{"compound": "gaseous ZnH(OtBu)⁺", "system": "doublet, cation of: (tert-butoxo)hydridozinc", "method": "ωB97X-D3(BJ)", "Zn–H interatomic distance (central atom to ligand) [Å]": 1.505, "Zn–O distance [Å]": 1.906, "H–Zn–O angle [deg]": 179}
{"compound": "gaseous ZnHBr", "method": "PBE0-D3(BJ)", "r(Zn-H) between the central atom and the ligand [Å]": 1.508, "r(Zn-Br) between the central atom and the ligand [Å]": 2.218, "intrinsic atomic orbital (IAO) charge of the central Zn atom [e]": 1.13, "Bader charge of the central Zn atom [e]": 0.83}
{"compound": "the product complex of the gas-phase ligand exchange AlH(CH3)2 + Zn(C2H5)2 → Al(C2H5)(CH3)2 + ZnH(C2H5)", "system": "singlet", "method": "ωB97X-D3(BJ)", "d(Zn–H) for the bond formed by the reaction [Å]": 1.68, "Zn-H MBO (bond formed on reaction)": 0.61}
{"compound": "gaseous ZnH(CF3)", "system": "name: hydrido(trifluoromethyl)zinc", "method": "ωB97X-D3(BJ)", "Zn–H distance [Å]": 1.528, "Zn–C distance [Å]": 1.996, "C–Zn–H angle [deg]": 180}
{"compound": "gaseous ZnH(OEt)", "method": "PBE0-D3(BJ)", "r(Zn-H) between the central atom and the ligand [Å]": 1.495, "r(Zn-O) between the central atom and the ligand [Å]": 1.762, "intrinsic atomic orbital (IAO) charge of the central Zn atom [e]": 1.20, "Bader charge of the central Zn atom [e]": 0.94}
{"compound": "TS of the ligand exchange SiH2Cl2(g) + Zn(C2H5)2(g) → SiHCl2CH2CH3(g) + ZnH(C2H5)(g)", "system": "singlet path", "method": "ωB97X-D3(BJ)", "length of the forming Zn–H bond [Å]": 1.69, "Mayer bond order (MBO) of the Zn–H bond being formed": 0.43}
{"compound": "gaseous ZnH(SiMe3)⁻", "system": "doublet, anion of: hydrido(trimethylsilyl)zinc", "method": "ωB97X-D3(BJ)", "remark": "the ion is at best metastable", "Zn–H interatomic distance (central atom to ligand) [Å]": 1.618, "Zn–Si distance [Å]": 2.416, "H–Zn–Si angle [deg]": 137}
{"compound": "gaseous ZnH(CF3)⁻", "system": "doublet, anion of: hydrido(trifluoromethyl)zinc", "method": "ωB97X-D3(BJ)", "Zn–H distance [Å]": 1.629, "Zn–C distance [Å]": 2.113, "C–Zn–H angle [deg]": 120}